Within PET-OMat-S (machine-learned potential), the (110) surface of InBi (F-43m) (14.5 Å film) is found to have a surface energy of 0.24 J/m^2. Within DFT-PBE, TiRuNiAl(110) (P4mm) (6.4-Å-thick slab) (remark: doubtful: it includes the strain energy of another functional's geometry) is found to have a surface energy of 1.88 J/m^2. Within DFT-r2SCAN, the (100) surface of Ni2B (I4/mcm) (7.4 Å film) is found to have a surface energy of 2.95 J/m^2. Within DFT-r2SCAN, Ga2CO(11-20) (R3m) (4.9-Å-thick slab) is found to have a surface energy of 1.41 J/m^2. alpha-ZrSi(010) (9.4-Å-thick slab) was studied in DFT-PBE (remark: doubtful: it includes the strain energy of another functional's geometry), where its surface energy equals 1.82 J/m^2. Within DFT-PBE, NbNiAl2(100) (I-4m2) (7.5-Å-thick slab) (remark: doubtful: it includes the strain energy of another functional's geometry) is found to have a surface energy of 1.83 J/m^2. LaNi2SnSi(100) (I4mm) (8.5-Å-thick slab) was studied in DFT-PBEsol (remark: doubtful: it includes the strain energy of another functional's geometry), where its surface energy equals 1.50 J/m^2. Within DFT-r2SCAN, TiNbCu2(100) (P2/m) (9.6-Å-thick slab) (remark: doubtful: it includes the strain energy of another functional's geometry) is found to have a surface energy of 2.24 J/m^2. Within MACE-MPA-0 (machine-learned potential), wurtzite CuCl(10-10) (6.6-Å-thick slab) is found to have a surface energy of 0.01 J/m^2. Within PET-OMat-S (machine-learned potential), Al2NP(11-20) (R3m) (5.2-Å-thick slab) is found to have a surface energy of 0.76 J/m^2. AlVO4(100) (I-4m2) (7.4-Å-thick slab) was studied in PBEsol+U (remark: doubtful: it includes the strain energy of another functional's geometry), where its surface energy equals 0.54 J/m^2. Within DFT-PBEsol, ordered AlP0.5As0.5(11-20) (P3m1) (11.8-Å-thick slab) is found to have a surface energy of 0.80 J/m^2. rutile GeO2(101) (7.3-Å-thick slab) was studied in rigid-ion Morse (force field), where its surface energy equals 2.14 J/m^2. Within DFT-PBE, the (010) surface of InS (Pnnm) (10.7 Å film) is found to have a surface energy of 0.73 J/m^2. ordered ZnSe0.4Te0.6(11-20) (R3m) (4.3-Å-thick slab) was studied in DFT-PBE, where its surface energy equals 0.18 J/m^2. Within DFT (LDA), hcp Ag(0001) (P6_3/mmc) (9.5-Å-thick slab) is found to have a surface energy of 1.19 J/m^2. Experimentally, Ag (Fm-3m) has a mean surface energy of 1.14 J/m². The (100) surface of monoclinic AlNbO4 (C2/m) (11.7 Å film) was studied in DFT-PBE, where its surface energy equals 1.34 J/m^2. Within DFT (LDA), the (001) surface of rock-salt InN (Fm-3m) (11.6 Å film) (remark: doubtful: it includes the strain energy of another functional's geometry) is found to have a surface energy of 1.08 J/m^2. Within DFT-PBEsol, CrMnAlSb(001) (P2_1) (9.9-Å-thick slab) (remark: doubtful: it includes the strain energy of another functional's geometry) is found to have a surface energy of 1.33 J/m^2. Within DFT-r2SCAN, ordered GaP0.5As0.5(11-20) (R3m) (7.8-Å-thick slab) (remark: doubtful: it includes the strain energy of another functional's geometry) is found to have a surface energy of 0.77 J/m^2. YNbO4(100) (P2_1) (15.6-Å-thick slab) was studied in MACE-MPA-0 (machine-learned potential), where its surface energy equals 0.85 J/m^2. Within EAM (force field), the (100) surface of Pt2Pd3 (C2/m) (12.1 Å film) is found to have a surface energy of 1.99 J/m^2. Within EAM (force field), CrB-type ZrNi(010) (19.7-Å-thick slab) is found to have a surface energy of 2.03 J/m^2. Within PET-OMAD-S (machine-learned potential), the (100) surface of ZrTiO4 (Pmma) (5.8 Å film) is found to have a surface energy of 0.86 J/m^2. TaW2(10-10) (P-3m1) (15.8-Å-thick slab) was studied in PET-MAD-S 1.6 (machine-learned potential), where its surface energy equals 3.52 J/m^2. Within PET-OMat-S (machine-learned potential), MoFeCuMg(110) (P4mm) (5.6-Å-thick slab) is found to have a surface energy of 1.62 J/m^2. Within DFT-PBEsol, BaGa2As2(010) (P2_1/c) (4.9-Å-thick slab) is found to have a surface energy of 0.75 J/m^2. Within PET-OMat-S (machine-learned potential), ordered W0.5Mo0.5GeSi(010) (Amm2) (4.6-Å-thick slab) is found to have a surface energy of 1.66 J/m^2. CaSnO3(0001) (R-3) (20.3-Å-thick slab) was studied in MACE-MPA-0 (machine-learned potential), where its surface energy equals 0.88 J/m^2. Within DFT-r2SCAN, ZrTiNiSi3(010) (Amm2) (7.4-Å-thick slab) (remark: doubtful: it includes the strain energy of another functional's geometry) is found to have a surface energy of 1.63 J/m^2. Within SevenNet-l3i5 (machine-learned potential), ordered Ta0.5Nb0.5As0.5P0.5(010) (Pc) (14.5-Å-thick slab) is found to have a surface energy of 1.52 J/m^2. Within revTPSS, AlTaO4(100) (C2/m) (11.6-Å-thick slab) (remark: doubtful: it includes the strain energy of another functional's geometry) is found to have a surface energy of 1.52 J/m^2.